Calculated properties

Mg2Sn3O8 [C2/m] was studied in r2SCAN, where its elastic tensor component C44 equals 73.5 GPa, its elastic tensor component C55 equals 57.5 GPa, its elastic tensor component C66 equals 23.1 GPa, its elastic tensor component C15 equals 20.6 GPa, its elastic tensor component C25 equals -7.9 GPa and its elastic tensor component C35 equals -21.4 GPa.

CaCu2Sn2 [C2/m] was studied in r2SCAN, where its elastic tensor component C44 equals 46.0 GPa, its elastic tensor component C55 equals 27.7 GPa, its elastic tensor component C66 equals 20.7 GPa, its elastic tensor component C15 equals -2.8 GPa, its elastic tensor component C25 equals 10.7 GPa and its elastic tensor component C35 equals -19.2 GPa.